DFT results

compound	case	theory	remark	segregation energy at the preferred site with respect to the substitutional position in bulk Al (negative = exothermic) [eV]
Cu segregated at the Σ3 (111)[1-10] symmetric tilt grain boundary in fcc Al	one segregated atom for every 0.83 nm² of boundary	r2SCAN	this method missed its lab check	0.01